NiIr in Pm-3m, under 1.5 GPa | PW91 | DOS within ~0.2 eV of E<sub>F</sub>: 1.122 states/eV per atom | average Fermi velocity: 4.170 10⁵ m/s
zinc-blende cadmium sulphide in F-43m, (110)-plane biaxial strain: -0.75% | GLLB-SC | calculated smallest direct gap: 2.346 eV [measured: unstrained CdS (zincblende, F-43m): band gap = 2.4 eV (300 K, direct)]
TiVSi4 in Amm2, +3% uniaxial strain along [001] | PET-OMat-S (machine-learned potential) | atomic volume: 14.0 Å³/atom
ZrWSSe<sub>3</sub> in P3m1 | GFN1-xTB (tight binding) | incompressibility: 51 GPa
TiTa in Cmmm | PBE+SOC | DOS within ~0.2 eV of E<sub>F</sub>: 1.739 states/eV per atom | average Fermi velocity: 3.314 10⁵ m/s
BeSc3PS4 in P-43m | DFT (PBEsol) | calculated band gap: 1.28 eV
LaPdRuSn2 in I-4m2, +1.6% uniaxial strain along [001] | DFT (PBEsol) | DOS within ~0.2 eV of E<sub>F</sub>: 0.592 states/eV per atom | strain energy E<sub>s</sub>: 1.459 meV per atom | stress along the uniaxial loading direction (positive for tension): 1.444 GPa
magnesium metagermanate (MgGeO<sub>3</sub>) in C2/m | optB88-vdW | reciprocal of the direction-averaged inverse hole effective mass: 3.008 m0